First-principles data

Calculations on antimony orthophosphate (SbPO4) [P21/m] with r²SCAN+rVV10 yield a formation energy from the elements of -2.07 eV/atom. With Boltzmann equation in r²SCAN, we obtain for CdZnTeS [R3m] a relative coherence contribution to the lattice thermal conductivity at 300 K (BTE, r2SCAN) of 4.04 %, a ratio of largest to smallest principal lattice thermal conductivity at 300 K from the phonon Boltzmann equation at the r²SCAN level of 1.03, a lattice thermal conductivity along the least conductive direction at 300 K (BTE, r2SCAN) of 2.40 W/(m K), a mean relative spectral width of the phonon modes at 300 K from Boltzmann transport theory at the r²SCAN level of 7.48 % and an isotropic average of the lattice thermal conductivity at 300 K at the r2SCAN level of 2.42 W/(m K). With r2SCAN, we obtain for MgAl [P4/mmm] a volume of 18.8 A^3/atom. With r²SCAN with spin-orbit coupling, we obtain for Na2HgO2 [I4/mmm] a valence-band-edge spin splitting calculated with r²SCAN of 0.000 meV, a r2SCAN k-linear spin-splitting coefficient at the VBM of 0.00 eV Å, a proportion of Rashba-type spin texture at the VB edge calculated with r²SCAN of 0.00 %, a conduction-band-edge spin splitting calculated with r²SCAN of 0.000 meV and a r2SCAN k-linear spin-splitting coefficient at the CBM of 0.00 eV Å.